MnMoO$_{4}$ (001) surface (P2/c), t$_{film}$ = 4.7 Å | DFT (PBE) (remark: not the ground state) | magnetic moment: 0.7 μ_B/atom
half-Heusler MnNiSb (110) surface, t$_{film}$ = 6.3 Å | DFT (PBE) | magnetic moment: 1.3 μ_B/atom
BrCrO, atomically thin sheet | revPBE | magnetic moment: 1.0 μ_B/atom
Ni$_{4}$Pd (C2/m) | DFT-LDA | magnetic moment: 0.6 μ_B/atom
CdCuF$_{4}$ (I4/mcm) | LDA+U | magnetic moment: 0.2 μ_B/atom
Ni (Fm-3m), (111) surface, 10.0 Å film | DFT (PBEsol) | magnetic moment: 0.7 μ_B/atom
half-Heusler MnPtSb | DFT (PBE) | magnetic moment: 1.3 μ_B/atom; vs experiment: saturation moment per atom = 1.38 μB (C1b)
HfO$_{8}$Ti$_{2}$V (P$\bar{1}$) | DFT (PBEsol) | magnetic moment: 0.1 μ_B/atom
Cr$_{2}$NaS$_{4}$ (110) surface (P2/m), t$_{film}$ = 9.0 Å | DFT (PBE) | magnetic moment: 0.7 μ_B/atom
tolbachite (CuCl2) (C2/m), sheet, 2 layers | PBE+D4 | magnetic moment: 0.3 μ_B/atom
Fe (Fm-3m), (111) surface, 9.8 Å film | DFT (PBE) (remark: doubtful) | magnetic moment: 0.4 μ_B/atom
2H-S$_{2}$V (P6$_{3}$/mmc), atomically thin sheet, thickness of 4 layers | DFT-LDA | magnetic moment: 0.0 μ_B/atom